DFT results

Crystal  Space group  System  Theory  Remark  Surface energy [J/m²]
Tl2Au4S3  Pmmn  (130) surface  r²SCAN  -  0.30
Rb4CaP  P-3m1  (0001) surface  r²SCAN  -  0.03
Ge1 In1 N3 Zn1(310)  C222₁  -  r2SCAN+rVV10  -  1.92
B1 P1(112̄0)  P6₃mc  -  r2SCAN+rVV10  -  2.20
Au1 Ba1 O6 Ta1 Ti1(110)  F4̄3m  -  r²SCAN  -  0.69
Fe1 Ni1 Sn2 Ti2(100)  P4̄m2  -  r²SCAN  -  1.71
Cd1 Na1 Sb1(100)  Pnma  -  r²SCAN  -  0.33
MoOsB4  Pmma  (011) surface  r²SCAN  -  3.03
Ga8 Rh1(001)  I4/mcm  -  r²SCAN  -  0.74
H7 Mg6 Pt5(001)  C2/m  -  r²SCAN  -  0.77
In1 La1 O3(21̄1̄3)  R3̄  -  r²SCAN  perhaps lowered by a distortion  0.93
As2 Mo1 Te2(0001)  R3̄m  -  r2SCAN+rVV10  -  0.14
S5 Sn3 Te1(21̄1̄3)  P31m  -  r2SCAN+rVV10  -  0.35
Ag1 Br2(103)  P4/nmm  -  r2SCAN+rVV10  perhaps lowered by a distortion  0.20
Cl1 P2 Rb2 Zn2(105)  I4/mmm  -  PBEsol  -  0.37
SiS2F12  Pnnm  (010) surface  r2SCAN+rVV10  -  0.21
C₁₀H₁₇(2̄11)  P1̄  -  r2SCAN+rVV10  -  0.11
Ta3B2  P4/mbm  (111) surface  r²SCAN  -  3.47
B1 Ga2 N8 P3(134̄1)  R3  -  r²SCAN  may be polar  1.94
half-Heusler ScAuSn  F-43m  (331) surface  r²SCAN  may be polar  1.45
Ir2 Sb4 Sn1 Te1(100)  Pnnm  -  r²SCAN  -  0.97
O2 Pt1 Zn1(113)  P4̄m2  -  r²SCAN  -  1.33
Ag1 Li1 Te6(11̄0)  P1  -  r2SCAN+rVV10  -  0.29
As1 Au2 Sb1 Te2(010)  P1  -  r2SCAN+rVV10  -  0.28
Br4 Li2 Zn1(011)  Pnma  -  r2SCAN+rVV10  -  0.22
B1 F4 N1 O1(012)  P2₁2₁2₁  -  r2SCAN+D3  -  0.25
SiB4Se4  I-4  (210) surface  r²SCAN  -  0.79
Bi2 Ca1 Mg2(101̄2)  P3̄m1  -  r²SCAN  -  0.55
Al1 Ga1 O5 Ti1(101)  Amm2  -  r²SCAN  -  0.96
Ca2 Ge7 O16(201)  P4̄b2  -  r²SCAN  -  1.07
Ca2OCl2  P21/c  (100) surface  r²SCAN  -  0.31
τ-MnAl(101)  P4/mmm  -  r²SCAN  -  1.61